Crystal & Space group & System & Functional & Remark & Conduction-band effective mass [m_0] \\
\hline
Nb$_3$TeCl$_7$ & P-3m1, No. 164 & 2D sheet, 1L & rVV10 & - & 2.32 \\
Al$_6$Ag$_2$As$_3$PTe$_4$ & Fmm2, No. 42 & - & HISS & - & 0.38 \\
AlMg2SbO6 & R3 & - & DFT (PBEsol) & - & 0.39 \\
AlLuH$_4$F$_2$ & I4/mmm, No. 139 & - & DFT (PBEsol) & - & 0.72 \\
Ag$_2$CaSiSe$_4$ & I222, No. 23 & - & TASK & - & 0.27 \\
RbSbS$_2$ & P-1, No. 2 & - & r2SCAN meta-GGA & doubtful & 0.77 \\
Zn$_2$CdSSe$_2$ & I-4m2, No. 119 & - & BLYP & - & 0.10 \\
cubic PbRbBr$_3$ & - & - & HSE06 hybrid DFT & - & 0.22 \\
BaAl4O7 & P63/m & - & r2SCAN-L & - & 0.50 \\
AgLi$_2$NaI$_4$ & I-42m, No. 121 & - & DFT (PBEsol) & - & 0.31 \\
WLi$_2$NaO$_3$F$_3$ & R3, No. 146 & - & DFT (PBEsol) & - & 4.66 \\
GaAgMg$_2$Se$_4$ & I-42m, No. 121 & - & DFT-LDA & - & 0.13 \\